Computed values

compound, case, functional, remark, ε_vert(-1 → 0) − E_VBM of 4H-SiC [eV], relaxation energy after the vertical transition from charge -1 to 0 [eV], ΔQ between the relaxed geometries of charge states 0 and -1 [amu^½ Å]
missing Si atom near the SiO2/4H-SiC(1-100) interface, "2.1 Å into the 4H-SiC from interface 2, at a site bonded to 4 C", DFT-HSE06, one site in one model; one charge is only metastable; the defect moves or rebonds away from this site; includes a wider rearrangement of the stack; this method missed its lab check; includes rebonding, 1.12, 2.20, 15.7